| formula | symmetry | functional | result | experiment |
|---|---|---|---|---|
| C₃H₃MnNaO₆ | P2₁3, no. 198 | HSE06 hybrid DFT | computed minimum direct energy gap 5.03 eV | - |
| NpP2S6 | P42/m | r²SCAN+rVV10 | maximum spin moment within an atomic sphere 2.96 μB | - |
| La₂NiP | Cmcm, no. 63 | r²SCAN+rVV10 | dNN(Ni–Ni) 2.40 Å; dNN(La–P) 2.92 Å | - |
| Mg₆Zn₅In | P2/m, no. 10 | r2SCAN meta-GGA | electron occupation of the 3d subshell per zinc atom 10; EF-referenced center of mass of the occupied Zn 3d partial DOS -7.68 eV; electron occupation of the 5s subshell per indium atom 1.7; EF-referenced center of mass of the occupied In 5s partial DOS -6.01 eV; electron occupation of the 5p subshell per indium atom 3.7; EF-referenced center of mass of the occupied In 5p partial DOS -3.00 eV | - |
| ScZr₂N₂ | Immm, no. 71 | r2SCAN meta-GGA | optical absorption per unit volume of a small spherical particle in water between 400 and 700 nm 19 μm²/μm³; optical absorption per unit volume of a small spherical particle in water between 700 and 1350 nm 8.8 μm²/μm³ | - |
| La₃Sc₇Pt₄ | C2/m, no. 12 | r2SCAN meta-GGA | La 5d projected DOS at the Fermi level (states/eV per La atom) 1.36; La 4f projected DOS at the Fermi level (states/eV per La atom) 0.11; Sc 3d projected DOS at the Fermi level (states/eV per Sc atom) 1.05; Pt 5d projected DOS at the Fermi level (states/eV per Pt atom) 0.11 | - |
| Mo4Al17 | C2/c | r2SCAN meta-GGA | N(EF) 0.24 per eV per atom | - |
| Zr₂RhAl | Amm2, no. 38 | r2SCAN meta-GGA | ⟨V_Bader⟩(Zr) 15.9 Å³; ⟨V_Bader⟩(Rh) 25.5 Å³; ⟨V_Bader⟩(Al) 18.5 Å³ | - |
| Fe₃P₆O₂₀ | C222₁, no. 20 | r²SCAN+U shifted to the HSE06 gap | refractive index along the a axis at 589 nm 1.50; RI at 589 nm (along b) 1.61; n (E ∥ c, λ = 589 nm) 0.35 | - |
| C12H16Cl4N2Pd | C2/m | r²SCAN+rVV10 | zz component of the N electric-field-gradient tensor in its principal axis system 1.93 ×10²¹ V/m²; (Vxx − Vyy)/Vzz at the N site 0.61; absolute value of the nuclear quadrupole coupling constant of nitrogen 0.954 MHz; maximum nitrogen nuclear quadrupole resonance (NQR) frequency 0.860 MHz; zz component of the Cl electric-field-gradient tensor in its principal axis system 17.8 ×10²¹ V/m²; (Vxx − Vyy)/Vzz at the Cl site 0.08 | - |
| CeCo₄B | P6/mmm, no. 191 | r2SCAN meta-GGA | magnetic moment at the B site -0.07 μB | - |
| inverse weberite MnFeF₅·2H₂O | - | HSE06 hybrid DFT | max. abs. magnetic moment per Mn atom (within atomic spheres) 4.26 μB; max. abs. magnetic moment per Fe atom (within atomic spheres) 4.12 μB; max. abs. magnetic moment per F atom (within atomic spheres) 0.14 μB | MnFeF5(H2O)2 (phase not stated): ordered moment 4.93 μB (for Mn, 1.5 K, Mn2+, neutron powder diffraction), ordered moment 3.43 μB (for Fe, 1.5 K, Fe3+, neutron powder diffraction) |